monoclinic MgV2O6 (No. 12), (110) surface plane, t_film = 6.5 Å
functional: LDA
CBM depth below vacuum: 5.21 eV

Al4GeO8 (C2/m), (001) surface, 22.7 Å film
functional: PBE
CBM depth below vacuum: 4.52 eV

Si2GeSn (P3m1), (11-20) surface, 6.2 Å film, hydrogen-capped
functional: r2SCAN
CBM depth below vacuum: 3.16 eV

CaAl2Si2-type BaCd2As2 (No. 164), (10-11) surface plane, t_film = 13.9 Å
functional: LDA
CBM depth below vacuum: 4.00 eV

MgO, (001) surface plane, t_film = 4.3 Å
functional: PBE
CBM depth below vacuum: 1.98 eV
expt.: MgO (Fm-3m): electron affinity 0.85 eV

orthorhombic Sb2Se3 (No. 62), two-dimensional crystal, 2-layer slab
functional: rev-vdW-DF2
CBM depth below vacuum: 4.45 eV
expt.: Sb2Se3 (Pnma): electron affinity 4.15 eV

HfO2, (010)-cut slab, approximately 8 Å thick, with W on the outermost Hf sites
functional: PBEsol
CBM depth below vacuum: 3.98 eV

beta-Si3N4, (0001) surface plane, t_film = 5.9 Å
functional: PBE
CBM depth below vacuum: 3.91 eV
expt.: Si3N4 (amorphous): electron affinity 2 eV

orthorhombic AgCu3O2 (No. 64), (110) surface plane, t_film = 8.7 Å
functional: LDA
CBM depth below vacuum: 5.60 eV

3R-MoSe2, two-dimensional crystal, 2-layer slab
functional: PBE
remark: doubtful
CBM depth below vacuum: 4.05 eV

Ga3AsSb2 (P3m1), (11-20) surface, 8.5 Å film
functional: PBE
CBM depth below vacuum: 3.95 eV

scheelite-type ZrSiO4, (001) surface plane, t_film = 13.1 Å
functional: HSE06@PBE
CBM depth below vacuum: 2.45 eV